r2SCAN meta-GGA predicts that the O-site Cl dopant in a-InGaZnO4 (3 K/ps quench) (in place of an O atom that had three Ga nearest neighbors at 1.89, 1.89 and 1.92 Å) (remark: a learned potential made the glass; not checked against measurements; one site in one model; includes a lasting rearrangement of the glass) has a Fermi level, counted upwards from the conduction band minimum, at which the ion takes two electrons and parts into a neutral O vacancy and a distant ion (charge +1) of 1.03 eV.